Formula	Space group	Case	Theory	Remark	Result
antipolar orthorhombic (Pbca) Hf0.5Zr0.5O2 with Li on 6.25% of the cation sites and compensating vacancies on 4.69% of the O sites	-	stress-free, one quasi-random Hf15Zr15Li2O61 cell	r2SCAN+rVV10	-	effective coordination number of O 3.4; average bond length of O 2.127 Å
zb-ZnO:Na,In with Na on 4.17% and In on 4.17% of cation sites	-	stress-free, one quasi-random Zn44Na2In2O48 cell	PBEsol	not checked against measurements	cell length a 4.583 Å
amorphous TiO2	-	reaction Ti-O + H2S → Ti-SH + H-O of one molecule with one Ti-O bond, at one 2.08 Å bond picked for a low transition state and for a low product, with the attacked Ti bonded to 5 O, and the leaving O to 2 Ti at an angle of 143° to the bond	PBE0-D3(BJ) on r2SCAN+rVV10 geometries	a learned potential made the glass; the attacked bond doesn't fully break	calculated electronic gap of the cell at k = 0 in the transition state (TS) 3.96 eV; calculated Γ-point band gap of the product supercell 3.84 eV
WC	P-6m2	WC-type structure, in shear on (11-22) along [11-2-3], other stresses relaxed	r²SCAN	-	d(W–C) of the most stretched bond at shear strain γ = 0% 2.199 Å; d(W–C) of the most stretched bond at shear strain γ = 1.4% 2.201 Å; d(W–C) of the most stretched bond at shear strain γ = 3.5% 2.205 Å; d(W–C) of the most stretched bond at shear strain γ = 7% 2.215 Å; d(W–C) of the most stretched bond at shear strain γ = 10.5% 2.230 Å; d(W–C) of the most stretched bond at shear strain γ = 14% 2.251 Å